dimerized Si(100) (2×1) fully covered by OH/H pairs, one per dimer, with the OH groups in line along one side of the row, S atom (in Cl2S, which has no bond to the surface; bonded to 2 Cl) of reacted SOCl2 (split into Cl2S (with no bond to the surface) and O (on Si)), coverage 0.85 per nm²; r2SCAN ΔSCF on r2SCAN+rVV10 geometries (remark: not checked against measurements; the surface is metastable, as it has a lower form; other products may be lower); initial-state term of the S 2p3/2 core-level binding-energy shift relative to S with one O and 2 Cl neighbours in gaseous SOCl₂ -2.76 eV
adsorbed NH₂ on clean TaC(100), coverage 0.78 per nm², intact; r2SCAN+rVV10; net Bader charge of the adsorbate -0.53 e; work function change upon adsorption -0.15 eV; absolute value of the Hirshfeld magnetic moment on the adsorbate 0.00 Bohr magnetons